Simulation summary

At the DFT (r2SCAN) level, the FeCaLiN2(101) surface (P21/c, #14) shows a γ_surf of 1.3 J m-2.
At the PBEsol+DMFT at 600 K with a fixed double counting, paramagnetic level, CuTiZr (I4mm, #107) shows an Eg (DMFT, paramagnetic) of 0.0 eV, a DMFT mass renormalization of 1.09, a DMFT Sommerfeld coefficient per mole of formula units of 4.2 mJ/(mol K²), a maximum root-mean-square z component of the instantaneous local moment in DMFT of 1.66 μB and a largest long-lived local moment along one axis in paramagnetic DMFT of 0.10 μB.